First-principles data

AuAg2Br6 in P21/c by DFT-r2SCAN => energy of formation -0.31 eV/atom
spinel MnCr2S4 in Fd-3m by DFT-r2SCAN => shear modulus 37 GPa, Young's modulus 97 GPa
Sn2SrO3 in Pcca by the study of doping limits (r2SCAN+rVV10, against HSE06's band edges) => p-type doping limit above the valence-band top 0.41 eV
Zr2Ge in I4/mcm by r2SCAN+rVV10 => bulk modulus 130 GPa
Pd2BaSe4 in P21/m, (001) face by DFT-r2SCAN (remark: may be polar) => surface energy 0.49 J/m2
CuZr2 in C2/m, (111) face by DFT-r2SCAN => surface energy 1.72 J/m2
Zn8ScSi7Sb16 in I-4, (001) face by DFT-r2SCAN => surface energy 0.57 J/m2
SnMgK2Te4 in I-42m by r2SCAN+rVV10 => bulk modulus 21 GPa
CaAl2O4 in P21/c by DFT-HSE06 => theoretical least direct gap 6.31 eV
Au2SrO4 in I41/a by DFT-HSE06 => theoretical least direct gap 3.30 eV, theoretical band gap with spin-orbit coupling 3.17 eV
CoMg3Sc2 in P4/mmm by DFT-r2SCAN => shear modulus 41 GPa, Young's modulus 99 GPa
Ga2LiNaSi4O12 in C2 by r2SCAN+rVV10 => density 3.85 g/cm³, energy above competing phases 5 meV/atom, cohesive energy 5.86 eV/atom
Zn2SiS4 in I-4 by DFT-r2SCAN => bulk modulus 53 GPa
BeSnAsP in Cc by G₀W₀@r2SCAN (with r2SCAN's spin-orbit coupling added) => theoretical least direct gap by G0W0 with spin-orbit coupling 1.66 eV, theoretical excess of the least direct gap over the band gap by G0W0 with spin-orbit coupling 0.12 eV
ZrPbO4 in Pnc2 by DFT-r2SCAN => shear modulus 53 GPa, Young's modulus 140 GPa
MgBa2Li3Sb4 in P-4m2 by DFT-r2SCAN => volume 27.1 Å³/atom
inverse spinel SnZn2O4 in P4122 by G₀W₀@r2SCAN, before the exciton => theoretical band gap by G0W0, before the exciton 3.71 eV
Zn2CaSi2 in I4/mmm by r2SCAN+rVV10 => density 4.26 g/cm³, energy above competing phases 7 meV/atom, cohesive energy 3.39 eV/atom, states at Fermi level 0.15 per eV per atom
SrPdCu in Pnma by DFT-r2SCAN => density 6.75 g/cm³, energy above competing phases 66 meV/atom, cohesive energy 3.60 eV/atom, states at Fermi level 0.36 per eV per atom
Sn3HgSbAs in P21/m by r2SCAN+rVV10 => energy of formation 0.03 eV/atom
NbMnCl6 in P-31c by r2SCANh => band gap by r2SCANh 1.24 eV, excess of the least direct gap over the band gap by r2SCANh 0.02 eV
Cu2ZnGeTeSe3 in Cm by derived from HSE06, and from the study of doping limits (r2SCAN+rVV10, against HSE06's band edges) => span between the two doping limits 0.41 eV
Ga2CoO4 in Fd-3m by DFT-r2SCAN => shear modulus 80 GPa, Young's modulus 212 GPa
Ir7Fe in Fm-3m by DFT-r2SCAN => energy of formation -0.07 eV/atom